Computed values

formula & space group & theory & result \\
\hline
rhombohedral strontium silicofluoride (SrSiF$_6$) & R$\bar{3}$m, rhombohedral & DFT (r2SCAN) & volume 11.6 Å^3/atom \\
Rh–ZnS–Ge(110) junction with 1 atomic planes of ZnS & - & PBEsol line-up and work functions (HSE06 valence edge cancels) & index of interface behaviour S 0.17 \\
surface of H$_3$CO–Si(NH)–NH–Si–OCH$_3$ dimers strained by −1% & - & DFT-PBE & strain plus steric repulsion energy 1.08 eV per dimer; ionisation energy 3.11 eV \\
trigonal Rb$_2$BaTe$_2$ & P$\bar{3}$m1, trigonal & r2SCAN+rVV10 & formation energy -1.49 eV per atom \\